## Al1 Cs2 F1 H4 [#123]
HSE results
transverse elastic wave velocity in the polycrystal: 2.044 km/s
elastic-constant Debye temperature T_D: 245.2 K

## At1 Ba2 N2 [#15]
HSE results
density of electronic states g(E) within roughly 0.2 eV on either side of the Fermi level: 0.192 states/eV per atom

## NdH2O2Cl [P21/m], (010) surface, 3.8 Å film
HSE results
calculated band gap: 5.66 eV

## Hf5AlPb2 intermetallic, thin (101)-oriented layer, about 7 Å thick, with Sn for the outermost Pb
r²SCAN results
density of electronic states g(E) within roughly 0.2 eV on either side of the Fermi level: 0.772 states/eV per atom